Computed values

Formula; System; Theory; Remark; Result
HfO₂:(Sc,V) in the polar Pca2₁ phase, on 3.12% and 3.12% of cation sites respectively; cell and ions relaxed to zero stress, single Hf₃₀ScVO₆₄ SQS cell; r2SCAN+rVV10; -; "mean net Bader charge of Sc 2.13 e; mean net Bader charge of Hf 2.73 e; mean net Bader charge of V 2.36 e; mean net Bader charge of O -1.35 e"
amorphous ternary oxide containing gallium and zinc in a mole ratio of 1 to 2; Ga atom (bonded to 4 O at 1.82 to 1.92 Å), defect-free, melt-quenched sample 3; r2SCAN; "such values missed their lab check; a learned potential made the glass"; "⁷¹Ga quadrupolar coupling constant C_Q 21.5 MHz; asymmetry parameter of the nuclear quadrupole interaction 0.17"